According to DFT-r2SCAN, InAu2PtBa6 (space group R3, No. 146) has a principal EFG component Vzz at the In site of 6.55 ×10²¹ V/m², a ηQ(In) of 0.00, an absolute value of the nuclear quadrupole coupling constant of indium of 122 MHz and a max. NQR freq. (In) of 20.4 MHz. At the r²SCAN+U level, NiMn3O8 (space group R-3m) shows a principal EFG component Vzz at the Ni site of 1.80 ×10²¹ V/m², a ηQ(Ni) of 0.00, an absolute value of the nuclear quadrupole coupling constant of nickel of 7.05 MHz, a max. NQR freq. (Ni) of 3.53 MHz, a principal EFG component Vzz at the Mn site of -2.85 ×10²¹ V/m² and a ηQ(Mn) of 0.30. At the DFT-r2SCAN level, AcBiPa2O8 (space group Pmmm) shows a principal EFG component Vzz at the Bi site of 3.36 ×10²¹ V/m², a ηQ(Bi) of 0.26, an absolute value of the nuclear quadrupole coupling constant of bismuth of 34.3 MHz, a max. NQR freq. (Bi) of 5.69 MHz, a principal EFG component Vzz at the Ac site of -28.5 ×10²¹ V/m² and a ηQ(Ac) of 0.04. At the DFT-r2SCAN level, Rb3TaF8 (space group P63mc) shows a principal EFG component Vzz at the Rb site of -3.38 ×10²¹ V/m², a ηQ(Rb) of 0.06, an absolute value of the nuclear quadrupole coupling constant of rubidium of 10.9 MHz, a max. NQR freq. (Rb) of 5.47 MHz, a principal EFG component Vzz at the Ta site of -11.3 ×10²¹ V/m² and a ηQ(Ta) of 0.00.